DFT results

GeSi2O6 (space group C222), -0.75% biaxial strain in the (001) plane; DFT-LDA; energy relative to the unstrained cell 0.538 meV/atom; mean in-plane stress, positive in tension -0.808 GPa
orthorhombic AuSn₈Sb (gold tin antimonide) (space group C222), +3% biaxial strain in the (100) plane; PET-OMAD-S (machine-learned potential); energy relative to the unstrained cell 7.814 meV/atom; mean in-plane stress, positive in tension 1.462 GPa
orthorhombic VSbO₅ (space group Amm2), +2.25% shear strain between [001] and [010]; MACE-MPA-0 (machine-learned potential); energy relative to the unstrained cell 0.240 meV/atom; shear stress 0.234 GPa
orthorhombic intermetallic Ag₃Al₅ (space group Amm2), +1.5% uniaxial strain along [001]; EAM (force field); energy relative to the unstrained cell 0.853 meV/atom; uniaxial stress, positive in tension 1.027 GPa
rhombohedral ordered Sn₀.₃Si₀.₂Ge₀.₅ (space group R3m), +0.8% uniaxial strain along [0001]; MACE-MPA-0 (machine-learned potential); energy relative to the unstrained cell 0.427 meV/atom; uniaxial stress, positive in tension 0.662 GPa
tetragonal lead(II) titanate (space group P4mm), +1% biaxial strain in the (110) plane; DFT (PBEsol); energy relative to the unstrained cell 1.251 meV/atom; mean in-plane stress, positive in tension 1.895 GPa
tetragonal Ti₂Pt₂SiGe (space group P4̄m2), -1.2% uniaxial strain along [100]; DFT (PBEsol); energy relative to the unstrained cell 1.441 meV/atom; uniaxial stress, positive in tension -2.253 GPa
cubic KRbMn₂F₆ (potassium rubidium manganese fluoride) (space group Fm3̄m), +2.25% biaxial strain in the (001) plane, other dimensions held; CHGNet 0.3.0+D3(BJ) (machine-learned potential); energy relative to the unstrained cell 6.442 meV/atom; mean in-plane stress, positive in tension 2.814 GPa
cuprite (red copper oxide), +0.8% biaxial strain in the (001) plane; RPBE; energy relative to the unstrained cell 0.194 meV/atom; mean in-plane stress, positive in tension 0.294 GPa
hexagonal lithium iodate (space group P6₃), +2% biaxial strain in the (0001) plane; DFT (PBE); energy relative to the unstrained cell 2.652 meV/atom; mean in-plane stress, positive in tension 1.821 GPa
orthorhombic Hf₃ZrTiN₅ (hafnium zirconium titanium nitride) (space group Imm2), -0.75% biaxial strain in the (001) plane; SevenNet-l3i5 (machine-learned potential); energy relative to the unstrained cell 1.842 meV/atom; mean in-plane stress, positive in tension -3.450 GPa
orthorhombic VCuO₄ (vanadium copper oxide) (space group Imma), +3% uniaxial strain along [001]; PET-OMat-S (machine-learned potential); energy relative to the unstrained cell 1.062 meV/atom; uniaxial stress, positive in tension 0.876 GPa
tetragonal zirconium(IV) oxide, +2.4% biaxial strain in the (001) plane; DFT (PBEsol); energy relative to the unstrained cell 21.30 meV/atom; mean in-plane stress, positive in tension 12.64 GPa
Cs2Pb2Br3Cl3 (space group R-3m), -1% biaxial strain in the (0001) plane; SevenNet-0 (machine-learned potential); energy relative to the unstrained cell 0.573 meV/atom; mean in-plane stress, positive in tension -0.213 GPa
ordered GeS₀.₅Se₀.₅, isolated sheet, +1% biaxial strain in its plane; DFT (PBE) (remark: doubtful: it relaxed to a cell whose proportions differ from the given one's by over 8%); energy relative to the unstrained cell 1.229 meV/atom; mean in-plane stress, positive in tension 0.449 N/m
rhombohedral KLiTa₂O₆ (potassium lithium tantalum oxide) (space group R3), +2.4% biaxial strain in the (0001) plane; DFT (PBE) (remark: doubtful); energy relative to the unstrained cell 13.43 meV/atom
monoclinic Mo₂Pt₄NiSi₅ (molybdenum platinum nickel silicide) (space group Pm), +2% uniaxial strain along [001]; PET-OMat-S (machine-learned potential); energy relative to the unstrained cell 3.244 meV/atom; uniaxial stress, positive in tension 3.357 GPa
tetragonal ordered Sc₀.₈In₀.₂N (space group I4/mmm), +1.5% biaxial strain in the (001) plane, other dimensions held; SevenNet-l3i5+D3(BJ) (machine-learned potential); energy relative to the unstrained cell 7.643 meV/atom; mean in-plane stress, positive in tension 6.747 GPa
monoclinic Ti₂IrPdSi₄ (titanium iridium palladium silicide) (space group Pm), -3% biaxial strain in the (001) plane; MACE-MPA-0 (machine-learned potential); energy relative to the unstrained cell 13.46 meV/atom; mean in-plane stress, positive in tension -4.975 GPa
PdPt2Ni (space group Pmmm), -3.6% uniaxial strain along [010], other dimensions held; EAM (force field); energy relative to the unstrained cell 16.66 meV/atom; uniaxial stress, positive in tension -10.79 GPa
tetragonal intermetallic Ir₅Sn₇ (space group I4mm), +3% uniaxial strain along [001]; DFT (PBE); energy relative to the unstrained cell 9.371 meV/atom; uniaxial stress, positive in tension 5.038 GPa
Ga6P5As (space group Pmm2), -0.8% biaxial strain in the (100) plane; MACE-MPA-0 (machine-learned potential); energy relative to the unstrained cell 1.347 meV/atom; mean in-plane stress, positive in tension -1.264 GPa
trigonal MgCdZnTe₃ (magnesium cadmium zinc telluride) (space group P3m1), +1% biaxial strain in the (0001) plane, other dimensions held; SevenNet-l3i5 (machine-learned potential); energy relative to the unstrained cell 1.707 meV/atom; mean in-plane stress, positive in tension 0.803 GPa
trigonal Al₃P₂As (space group P3m1), -1.6% biaxial strain in the (0001) plane; DFT (r2SCAN); energy relative to the unstrained cell 6.745 meV/atom; mean in-plane stress, positive in tension -3.219 GPa